Simulation summary

According to DFT-r2SCAN, the (101) surface of Sc5Pt4Sn in P4/mmm (12.8 Å film) has an average nearest-neighbor distance of 2.763 Å, a distance between the top and bottom atomic planes of the slab of 12.05 Å and a shortest nearest-neighbor distance of 2.636 Å.